Computed values

Compound & Symmetry & Functional & Result \\
\hline
AgGaSeTe & I2_12_12_1, No. 24 & DSH & calculated energy band gap 1.60 eV \\
La2PtTe & R-3m, No. 166 & r2SCAN+SOC & density of states within about 0.2 eV of the Fermi energy 0.469 states/eV per atom; mean Fermi speed 2.519 10⁵ m/s \\
CsK3H3Br & Pmmm, No. 47 & DFT-PBEsol & calculated energy band gap 2.51 eV \\
ordered KBaAs0.75P0.25 & P-43m, No. 215 & DFT-PBEsol & VRH shear modulus G 11.65 GPa; Young's modulus E in the Hill approximation 30.20 GPa; highest Γ-point phonon frequency of the simulation cell 173.4 1/cm; formation energy referenced to the F-43m phases of KBaP and KBaAs 1.072 meV per atom; isotropic Poisson ratio (VRH) 0.296; aggregate compressional wave velocity VP 3.366 km/s \\